DFT results

Formula  System  Method  Remark  Result
a-SiO2 (4.1 OH/nm²)  reaction C6H6O3P* + H* → PhPO3H2 at a full inhibitor layer of phenylphosphonic acid (bound by PhPO3H2 + OH* → PC6H6O3* + H2O; 3.4 per nm²), 1.45 nm² supercell  transition-state theory on optB88-vdW//r2SCAN+rVV10  r2SCAN+rVV10 missed its lab check on layers' densities and losses; one patch of a glass that a learned potential made; the loss may only thin the layer; the saddle may be that of another motion; the slab has a lower form  log10 of the net turnover frequency in s⁻¹ at 150 °C, neglecting competing reactions -22.0; log10 of the net turnover frequency in s⁻¹ at 250 °C, neglecting competing reactions -13.8; log10 of the net turnover frequency in s⁻¹ at 350 °C, neglecting competing reactions -8.2; log10 of the net turnover frequency in s⁻¹ at 450 °C, neglecting competing reactions -4.2
hydroxylated monoclinic ZrO2(-111), with 4.5 bridging OH per nm²  reaction O-H* + Ru(acac)3 → O-Ru(acac)2* + Hacac (Ru(acac)3 = tris(acetylacetonato)ruthenium), 1.33 nm² cell  optB88-vdW//r2SCAN+rVV10  r2SCAN+rVV10 missed its lab check on barriers; a lower, reacted state exists; crowded by its periodic images  energy barrier with respect to the adsorbed state 0.86 eV
W(110) (clean surface)  reaction WOCl4 → WOCl3* + Cl* at a full inhibitor layer of aniline (bound by aniline → C6H6N* + ½ H2; 2.7 per nm²), cell footprint 1.48 nm², gas pressure set to 10 Pa  transition-state theory on optB88-vdW//r2SCAN+rVV10  not checked against measurements; each molecule is taken to wait as the bound ion; from a constrained structure, not a true saddle; the adsorbed precursor is ionized, so this holds only at about one per cell; the product can fall back, so it assumes a further step that takes 1 s; with estimated vibrations  log10 of the net turnover frequency in s⁻¹ at 250 °C, neglecting competing reactions -1.3; log10 of the net turnover frequency in s⁻¹ at 400 °C, neglecting competing reactions -1.4; log10 of the net turnover frequency in s⁻¹ at 550 °C, neglecting competing reactions -3.3
Ru(0001) (clean surface)  H2O adsorbed on a full inhibitor layer of isopropanol (bound by iPrOH → C3H7O* + ½ H2; 3.8 per nm²), 1.57 nm² supercell  r2SCAN+rVV10  this method missed its lab check on layers' densities and losses; includes a rearrangement of the surface  molecular ΔE_ads (negative for binding) -0.61 eV
bare CoSi2(111) slab with a Si-Co-Si top trilayer  MoCl5 adsorbed on a full inhibitor layer of aniline (bound by aniline → C6H6N* + H*; 3.6 per nm²), less one molecule per cell,, cell footprint 1.10 nm², gas pressure set to 10 Pa  transition-state theory on optB88-vdW//r2SCAN+rVV10  not checked against measurements; with estimated vibrations  log10 θeq of the intact molecule at 400 °C, neglecting reactions -0.4
a-Ta2O5 (4.7 OH/nm²)  reaction [C4H10O3P]* + Ru(tmm)(CO)3 → [C4H10O3P]Ru(tmm)(CO)2* + CO (Ru(tmm)(CO)3 = tricarbonyl(trimethylenemethane)ruthenium) at a full inhibitor layer of butylphosphonic acid (bound by BuPO3H2 + OH* → PC4H10O3* + H2O; 4.7 per nm²), 1.27 nm² supercell  r2SCAN+rVV10  not checked against measurements; one patch of a glass that a learned potential made; the slab has a lower form  reaction energy to the adsorbed products, relative to the separated reactants 2.21 eV
amorphous Al2O3 with 7.2 F per nm²  reaction Hf(OtBu)4 → Hf(OtBu)3* + OtBu* (Hf(OtBu)4 = tetrakis(tert-butoxo)hafnium), 2.22 nm² cell, gas at 10 Pa  transition-state theory on rev-vdW-DF2//r2SCAN+rVV10  this method missed its lab check on sticking probabilities; a higher saddle may lie on the way; an unconfirmed saddle; includes a rearrangement of the surface; one patch of a glass that a learned potential made; the slab has a lower form; with estimated vibrations  Arrhenius parameter Ea for the rate constant from the adsorbed state at 250 °C 0.32 eV; log k (base 10, k in s⁻¹) for the surface reaction from the adsorbed state at 250 °C 11.6
bare amorphous HfO2  reaction Ru(tmm)(CO)3 → Ru(tmm)(CO)2* + CO (Ru(tmm)(CO)3 = tricarbonyl(trimethylenemethane)ruthenium) at a full inhibitor layer of aniline (bound by aniline → C6H6N* + H*; 1.7 per nm²), 1.19 nm² cell  optB88-vdW//r2SCAN+rVV10  not checked against measurements; an unconfirmed saddle; one patch of a glass that a learned potential made  transition-state level, with the zero of energy at the separated reactants 0.96 eV; energy barrier with respect to the adsorbed state 1.89 eV; ΔETS, inhibited minus uninhibited surface, each at its best site 0.83 eV
bare TiN(100) surface  reaction RuO4 → RuO4* (between the inhibitors) at a full inhibitor layer of 1-hexyne (bound by BuCCH → C6H9* + ½ H2; 5.6 per nm²), 1.78 nm² supercell  rev-vdW-DF2//r2SCAN+rVV10  not checked against measurements; its electronic state is in doubt; the adsorbed precursor is ionized, so this holds only at about one per cell; the inhibitors move aside, over an unknown barrier; the top may be a constrained point on the way into the layer  energy barrier with respect to the adsorbed state 0.35 eV
Cu(111) (clean surface)  reaction Ru(tmm)(CO)3 → C7H5O3Ru* + H* (by C-H scission; Ru(tmm)(CO)3 = tricarbonyl(trimethylenemethane)ruthenium), cell footprint 0.88 nm², gas pressure set to 10 Pa  transition-state theory on r2SCAN+rVV10  this method missed its lab check on sticking probabilities; a lower, reacted state exists  Arrhenius parameter Ea for the rate constant from the adsorbed state at 250 °C 0.50 eV; log10 of the pre-exponential factor for the reaction from the adsorbed state in s⁻¹ at 250 °C 13.9; log k (base 10, k in s⁻¹) for the surface reaction from the adsorbed state at 250 °C 9.1; base-10 logarithm of the reverse rate coefficient in s⁻¹ at 250 °C 8.8; base-10 logarithm of the reactive sticking coefficient, 250 °C -2.8
amorphous MoO3 with 4.1 OH per nm² (a model of molybdenum's native oxide)  reaction Hf(NMe2)4 → Hf(NMe2)3* + NMe2* (Hf(NMe2)4 = tetrakis(dimethylamido)hafnium) at a full inhibitor layer of bis(dimethylamino)dimethylsilane (bound by SiMe2(NMe2)2 + H* → SiC4H12N* + C2H7N; 2.0 per nm²), less one molecule per cell,, 1.46 nm² cell, gas at 10 Pa  transition-state theory on rev-vdW-DF2//r2SCAN+rVV10  not checked against measurements; from a constrained structure, not a true saddle; in the adsorbed product the ligand only bridges to the surface; its electronic state is in doubt; no saddle was found; one patch of a glass that a learned potential made; the product can fall back, so it assumes a further step that takes 1 s; with estimated vibrations  log10 of the net turnover frequency in s⁻¹ at 150 °C, neglecting competing reactions -2.1; log10 of the net turnover frequency in s⁻¹ at 250 °C, neglecting competing reactions -3.7; log10 of the net turnover frequency in s⁻¹ at 350 °C, neglecting competing reactions -5.6
a-WO3 surface (4.1 OH nm⁻²) representing the native oxide of tungsten  reaction C4H10O3P* + H* → C4H10 + HO3P* at a full inhibitor layer of butylphosphonic acid (bound by BuPO3H2 + OH* → PC4H10O3* + H2O; 1.4 per nm²), 1.46 nm² supercell  ωB97M-V//r2SCAN+rVV10  r2SCAN+rVV10 missed its lab check on layers' densities and losses; a lower path may exist; one patch of a glass that a learned potential made  energy barrier 2.77 eV
hydroxylated hexagonal La2O3(0001), with 10.0 OH per nm²  reaction Ru(tmm)(CO)3 → RuC7H6O3* (in which the surface's O-H bond parts; Ru(tmm)(CO)3 = tricarbonyl(trimethylenemethane)ruthenium) at a full inhibitor layer of aniline (bound by aniline + OH* → C6H6N* + H2O; 3.3 per nm²), less one molecule per cell,, 1.20 nm² cell  rev-vdW-DF2//r2SCAN+rVV10  not checked against measurements; the slab has a lower form; the surface has many forms, and lower ones may exist  transition-state level, with the zero of energy at the separated reactants 0.31 eV; energy barrier with respect to the adsorbed state 0.95 eV; ΔETS, inhibited minus uninhibited surface, each at its best site 0.33 eV
amorphous Si3N4 with surface densities of 4.3 NH2 and 4.3 NH per nm²  reaction C8H18O3P* + H2O → OctPO3H2 + OH* at a full inhibitor layer of octylphosphonic acid (bound by OctPO3H2 + NH2* → PC8H18O3* + NH3; 4.3 per nm²), 1.16 nm² supercell  HSE06-D3(BJ)//r2SCAN+rVV10  r2SCAN+rVV10 missed its lab check on layers' densities and losses; its edge-sharing tetrahedra may be unusually reactive; one patch of a glass that a learned potential made; the slab has a lower form  energy barrier with respect to the adsorbed state 1.25 eV; transition-state level, with the zero of energy at the separated reactants 1.12 eV; reaction energy to the adsorbed products, relative to the separated reactants 0.16 eV; reaction energy from the separated reactants to the separated products 2.05 eV; byproduct desorption energy, E_des 1.89 eV